Calculated properties

InGaZnO4 in a low-density amorphous state at 4.75 g/cm³, Ga atom (bonded to 4 O; 3.96 Å from the defect) at an O vacancy holding one H (charge -1; as H on metal; the missing O was bonded to 1 In and 2 Ga; nearest metals Ga at 1.6 Å, Ga at 1.8 Å, In at 2.3 Å, Zn at 3.2 Å and Zn at 3.2 Å) by HSE06 on r²SCAN geometries (remark: such values missed their lab check; a learned potential made the glass; metals trap two of the electrons, and in HSE06 such forms are almost never as stable as charge +1) → ⁷¹Ga quadrupolar coupling constant C_Q 15.3 MHz